crystal  functional  C-H distance in the transition state (breaking bond) [Å]  H-O distance in the transition state (forming bond) [Å]  magnitude of the transition state's imaginary frequency (rigid slab) [cm-1]  net Bader charge on the adsorbate in the transition state [e]  zero-point correction to the forward barrier [eV]
elementary step cyclo[C(CH(CH3)2)CH(O)CHC(CH3)CHCH]* + O* -> cyclo[C(CH(CH3)2)CH(O)CHC(CH2)CHCH]* + OH* on the Ru(0001) surface  rev-vdW-DF2  1.38  1.37  1374  -1.52  -0.13